First-principles data

| Formula | Space group | Case | Functional | Remark | Result |
|---|---|---|---|---|---|
| CuMg2AlTe4 | I-42m, no. 121 | - | DFT-HSE06 | - | calculated Eg^dir 2.54 eV; calculated band gap with SOC 2.32 eV |
| ordered ZnGe0.5Si0.5P2 | I-4, no. 82 | Bi incorporated on the Si sublattice | the study of a defect (r²SCAN, against HSE06's band edges) | - | defect formation energy for a midgap Fermi level, minimized over the allowed atomic chemical potentials 2.07 eV; ΔHf of the defect at EF = E_VBM + Eg/2 on its energetically preferred site, in its most favorable growth limit 2.07 eV |
| Zr2Ni3Si | P63/mmc | (10-11) surface, no spin | DFT-r2SCAN | - | E_vac − EF 3.62 eV |
| Li3RhH4 | Cmcm | - | DFT-r2SCAN | - | modulus of elasticity in shear 26 GPa; E-modulus 65 GPa |
| AgCuAl2S4 | I-42m, no. 121 | - | r²SCAN+rVV10 | - | volume 19.5 A^3/atom |
| FeSi-type ZrSb(201) slab | - | - | DFT-r2SCAN | - | surface energy per unit area 1.20 J/m2 |
| Sr6Cu3N5 | P42mc | interstitial Li | DFT-r2SCAN | may include the filling of a band | binding energy Eb of one inserted Li atom -1.42 eV; insertion voltage for a single Li atom -1.42 V |
| InB3O6 | C2, no. 5 | - | DFT-r2SCAN | - | volume 12.0 A^3/atom |